DFT results

CaLa5Si12ON21 [P1] by HSE06 → magnetic moment 0.00 μB/atom
Ta₂Nb₄AuBi [Cmcm, orthorhombic] by r²SCAN → magnetic moment 0.00 μB/atom
Al₄V₂O₉ [P-3c1, trigonal] by r2SCAN+U → magnetic moment 0.00 μB/atom
RbSr₂La₂BiCu₃O₁₀ [P-1, triclinic] by r²SCAN → magnetic moment 0.00 μB/atom
Mg10Ni5Sc4O21 [C2/m] by HSE06 (remark: the magnetic order is undecided) → magnetic moment 0.15 μB/atom
TiW₂C₂ [R-3m, rhombohedral] by r²SCAN → magnetic moment 0.00 μB/atom
Ir2Cu3 [P-3m1] by r²SCAN → magnetic moment 0.00 μB/atom
InWO4F [C2/c] by r²SCAN → magnetic moment 0.00 μB/atom
layered LiTiO₂ by r²SCAN (remark: the magnetic order is undecided) → magnetic moment 0.00 μB/atom
Ta₂Te₃ [C2/m, monoclinic] by optB86b-vdW → magnetic moment 0.00 μB/atom
MnRh₄Ga₃ [Fd-3m, cubic] by r²SCAN → magnetic moment 0.58 μB/atom
CsTiV₂W₈Si₂₂N₄₄ [Pm, monoclinic] by r²SCAN → magnetic moment 0.00 μB/atom
Ag₇Cu₈GaAl₁₆S₃₂ [Cm, monoclinic] by r2SCANh → magnetic moment 0.00 μB/atom
Bi2S3 [P-3c1] by r2SCAN+rVV10 → magnetic moment 0.00 μB/atom
HfTiPd6 [P63/mmc] by r²SCAN → magnetic moment 0.00 μB/atom
antiperovskite rubidium auride oxide [Pm-3m, cubic] by r2SCAN+rVV10 → magnetic moment 0.00 μB/atom
Pb18Ti5WO36 [Cm] by r2SCAN+rVV10 (remark: the magnetic order is undecided) → magnetic moment 0.00 μB/atom
CrTi₂O₅ [Cmcm, orthorhombic] by r²SCAN → magnetic moment 0.50 μB/atom
NaLi₂TlP₂O₇ [C222₁, orthorhombic] by r2SCAN+rVV10 → magnetic moment 0.00 μB/atom
Ag7InP8N16 [P-4] by r2SCANh → magnetic moment 0.00 μB/atom
RuGa2 [Fddd] by HSE06 → magnetic moment 0.00 μB/atom
LiTi2N3 [Cmcm] by HSE06 → magnetic moment 0.00 μB/atom
Ti₂Nb₂S₅ [P6₃/mmc, hexagonal] by r2SCAN+rVV10 → magnetic moment 0.00 μB/atom
Na₂LiBiO₄ [P4₂/mnm, tetragonal] by r2SCAN+rVV10 → magnetic moment 0.00 μB/atom